Simulation summary

| Crystal | Method | Remark | Result |
|---|---|---|---|
| W₃Ir electrode on a-Al₂O₃ | r2SCAN with HSE06 band edges | a learned potential made the glass; doubtful | p-type barrier height 4.155 eV |
| TeO₂(110) on a SnTe(111) substrate | r2SCAN+rVV10 | - | work of interfacial separation 0.75 J/m^2; shortest distance across the interface 2.05 Å; interface dipole barrier -0.77 eV |
| CaMoO₄(001) on a hexagonal CdSe(112̄0) substrate | r2SCAN+rVV10 | - | work of interfacial separation 0.51 J/m^2; shortest distance across the interface 2.39 Å; interface dipole barrier -0.39 eV |
| Ho(0001) on a SiO₂(101) (P4₁2₁2) substrate | r2SCAN+rVV10 | - | shortest distance across the interface 2.27 Å; interface dipole barrier -2.33 eV |
| I-42d CuAlTe2(110) on I-42d CuGaTe2(110) | r2SCAN+rVV10 with dielectric-dependent hybrid r2SCAN band edges | this method missed its lab check | conduction band offset of CuAlTe₂ with respect to CuGaTe₂ 0.76 eV |
| ZnSe(110) on a SiSe₂(010) substrate | r2SCAN+rVV10 | - | work of interfacial separation 0.15 J/m^2; shortest distance across the interface 3.56 Å; interface dipole barrier 0.08 eV |
| cubic TaN(100) on a B(011̄2) substrate | r2SCAN+rVV10 | - | shortest distance across the interface 2.18 Å; interface dipole barrier -1.91 eV |
| Lu₂WO₆(001) on a Cu₂SnS₃(010) substrate | r2SCAN+rVV10 | - | work of interfacial separation 1.35 J/m^2; shortest distance across the interface 1.97 Å; interface dipole barrier -0.77 eV |
| a-Be₀.₉Ca₀.₁O/4H-SiC | DFT-r2SCAN | a learned potential made the glass | mass density of the insulator 2.391 g/cc; optical dielectric constant of the insulator 2.646 |
| Zr₅Te₄(100) on a Co₂MnSi(110) substrate | r2SCAN+rVV10 | - | work of interfacial separation 1.72 J/m^2; shortest distance across the interface 2.43 Å; work function difference (Zr₅Te₄ minus Co₂MnSi) -1.23 eV |
| Ni3Sb on AlSb(001) | DFT-r2SCAN | - | interfacial energy σ 0.47 J/m^2 |
| As₂Se₃(010) contacted by CaAg(010) | r2SCAN+rVV10 with HSE06 band edges | this method failed a lab check: a barrier's change between two metals on one substrate | n-type barrier height 0.98 eV; p-type barrier height 0.99 eV |
| crystalline WZrN₂ electrode on a-ZrO₂, with 2 O/nm² at the interface | r2SCAN with HSE06 band edges | a learned potential made the glass; doubtful | p-type barrier height 3.973 eV |
| diamond(001) covered by YCu₂ | r2SCAN with HSE06 band edges | this method failed its lab check | n-type barrier height 4.31 eV; p-type barrier height 0.99 eV |
| Si(110) covered by Ni₃Si, with Al segregation | r2SCAN with HSE06 band edges | this method failed its lab check | n-type barrier height 0.50 eV; p-type barrier height 0.62 eV |
| Ba₂Nb₅O₉(001) on an orthorhombic perovskite BaTiO₃(100) substrate | r2SCAN+rVV10 | - | shortest distance across the interface 2.14 Å; interface dipole barrier -1.95 eV |
| interface of InₓAl₁₋ₓP (x = 0.375) with InₓGa₁₋ₓAs (x = 0.0625), coherently strained to (110)-oriented GaAs | HSE06 + spin-orbit coupling | - | conduction band offset of In₀.₀₆₂₅Ga₀.₉₃₇₅As with respect to In₀.₃₇₅Al₀.₆₂₅P -0.159 eV; valence band offset of In₀.₃₇₅Al₀.₆₂₅P with respect to In₀.₀₆₂₅Ga₀.₉₃₇₅As -0.830 eV; calculated Eg(In₀.₃₇₅Al₀.₆₂₅P) 2.192 eV; calculated Eg(In₀.₀₆₂₅Ga₀.₉₃₇₅As) 1.203 eV |
| a-Y₀.₆Al₀.₄O₁.₅/SiGe | DFT-r2SCAN | a learned potential made the glass; this method failed its lab check | mass density of the insulator 4.285 g/cc; optical dielectric constant of the insulator 3.353 |
| a-SiO₂/largely crystalline HfO₂ with a layer of (La,Sc)Ox, La:Sc = 50:50 | r2SCAN with HSE06's opening | a learned potential made the glass | calculated band gap Eg of the slab 5.164 eV |
| 4H-SiC(0001̄) covered by Zr₃Co | DFT-r2SCAN | - | interfacial energy σ 0.54 J/m^2 |
| 1L-ZrS₂ contacted by PdBi₂ | r2SCAN+rVV10 | - | unrelaxed W_sep 0.441 J/m^2; height of the monolayer above the substrate surface 3.171 Å; WF of the contact 3.810 eV; shift of the vacuum level caused by the 2D overlayer 1.459 eV |
| GdSi on SiGe(001) | DFT-r2SCAN | - | interfacial energy σ 0.69 J/m^2 |
| crystalline NbTaN2 on amorphous HfO2 | r2SCAN with HSE06 band edges | a learned potential made the glass; doubtful | p-type barrier height 4.262 eV |
| P42/mnm CoF2(100) on F-43m YPtSb(110) | r2SCAN+rVV10 | - | work of interfacial separation 1.75 J/m^2; shortest distance across the interface 2.16 Å; interface dipole barrier 1.04 eV |
| CdZnTe₂(100) [zincblende (110)] on a BiOF(001) substrate | r2SCAN+rVV10 | - | work of interfacial separation 0.32 J/m^2; shortest distance across the interface 2.39 Å; interface dipole barrier 0.59 eV |
| Si(110) covered by SrSi, with Cl segregation | DFT-r2SCAN | - | interfacial energy σ -0.33 J/m^2 |
| crystalline Nb₃Au electrode on a-Al₂O₃, with 4.5 O/nm² at the interface | DFT-r2SCAN | a learned potential made the glass; this method failed its lab check | Φm,eff 4.315 eV |
| Hf(101̄1) on a ZrSiO₄(100) substrate | r2SCAN+rVV10 | - | shortest distance across the interface 2.09 Å; interface dipole barrier 0.06 eV |
| MoSeTe/HfS₂ vdW heterojunction | r2SCAN+rVV10 with HSE06 band edges | unreliable, as it has next to no gap; this method failed a lab check: barrier for holes | valence band offset of HfS₂ with respect to MoSeTe -1.743 eV |
| amorphous HfTiO4 on GaN | DFT-r2SCAN | a learned potential made the glass | mass density of the insulator 6.182 g/cc; optical dielectric constant of the insulator 4.397 |
| P63/mmc V2AlC(0001) on P63mc ZnO(11-20) | r2SCAN+rVV10 | - | shortest distance across the interface 1.98 Å; interface dipole barrier 0.24 eV |
| RbHoO₂(101̄4)/Sr₂SnS₄(100) junction | r2SCAN+rVV10 with HSE06 band edges | 4f levels left out | valence band offset of RbHoO₂ with respect to Sr₂SnS₄ 0.73 eV; conduction band offset of RbHoO₂ with respect to Sr₂SnS₄ 2.21 eV |